Simulation summary

(0001)-oriented wurtzite Al0.67Sc0.33N between short-circuited titanium-terminated TiN(111) electrodes, 8 cation planes thick, ordered alloy with zigzag chains of the rarer cation, rock-salt TiN strained to fit the film, abrupt single-domain model, with W in place of the metal of the electrode's first plane at its top interface, polarized away from the top interface, planes counted from the interface that the polarization points away from / r2SCAN+rVV10 (remark: not checked against measurements; the electrode is strained by up to 5.6%; an electrode reconstructed) / density of states at the Fermi level in cation plane 7 0.0090 per eV per cation / density of states at the Fermi level in cation plane 8 0.040 per eV per cation
a shorted capacitor of wurtzite Al0.67Sc0.33N (0001) between Pt(111) electrodes, 8 cation planes thick, ordered alloy with zigzag chains of the rarer cation, fcc Pt strained to fit the film, abrupt single-domain model, with Mo in place of the metal of the electrode's first plane at its top interface, polarized toward the top interface, planes counted from the interface that the polarization points away from / r2SCAN+rVV10 (remark: not checked against measurements; an electrode reconstructed) / density of states at the Fermi level in cation plane 7 0.0095 per eV per cation / density of states at the Fermi level in cation plane 8 0.041 per eV per cation
polar o-phase (Pca21) Hf0.5Zr0.5O2(001) with RuAl(110) top and bottom contacts shorted together, 10 cation planes thick, ordered alloy, CsCl-type RuAl strained to fit the film, abrupt single-domain model, polarization counted from cubic fluorite, planes counted from the interface that the polarization points away from / r2SCAN+rVV10 (remark: not checked against measurements) / density of states at the Fermi level in cation plane 7 3.3e-05 per eV per cation / density of states at the Fermi level in cation plane 8 0.00042 per eV per cation / density of states at the Fermi level in cation plane 9 0.0046 per eV per cation / density of states at the Fermi level in cation plane 10 0.092 per eV per cation
a shorted capacitor of wurtzite Al0.67Sc0.33N (0001) on Pt(111) and under Zr-ended ZrN(111), 8 cation planes thick, ordered alloy with zigzag chains of the rarer cation, fcc Pt and rock-salt ZrN strained to fit the film, abrupt single-domain model, polarized away from the top interface, planes counted from the interface that the polarization points away from / r2SCAN+rVV10 (remark: not checked against measurements) / density of states at the Fermi level in cation plane 7 0.010 per eV per cation / density of states at the Fermi level in cation plane 8 0.020 per eV per cation
zero-bias junction of FE Hf0.5Zr0.5O2(001) (Pca2_1) with O-terminated IrO2(100) on both sides, 8 cation planes thick, ordered alloy, rutile IrO2 strained to fit the film, abrupt single-domain model, polarization counted from cubic fluorite, with 1 O removed for each outermost cation at its top interface, polarized toward the top interface, planes counted from the interface that the polarization points away from / r2SCAN+rVV10 (remark: not checked against measurements; some inner layers became tetragonal or distorted; an electrode reconstructed) / density of states at the Fermi level in cation plane 7 0.0039 per eV per cation / density of states at the Fermi level in cation plane 8 0.076 per eV per cation
zero-bias junction of FE Hf0.5Zr0.5O2(001) (Pca2_1) with Ti-terminated TiN(111) on both sides, 8 cation planes thick, ordered alloy, rock-salt TiN strained to fit the film, abrupt single-domain model, polarization counted from cubic fluorite, with Sc in place of all the outermost cations and 1/2 O removed for each outermost cation at its top interface, polarized toward the top interface, planes counted from the interface that the polarization points away from / r2SCAN+rVV10 (remark: not checked against measurements; the film became distorted at an interface) / density of states at the Fermi level in cation plane 7 0.020 per eV per cation / density of states at the Fermi level in cation plane 8 0.15 per eV per cation
(0001)-oriented wurtzite Zn0.67Mg0.33O between short-circuited titanium-terminated TiC(111) electrodes, thickness 8 cation planes, zigzag-ordered alloy, rock-salt TiC electrode strained to the film, single domain, plane 1 adjacent to the interface the polarization points away from / r2SCAN+rVV10 (remark: not checked against measurements; the electrode is strained by up to 6.1%; an interface reacted) / density of states at the Fermi level in cation plane 7 0.053 per eV per cation / density of states at the Fermi level in cation plane 8 0.070 per eV per cation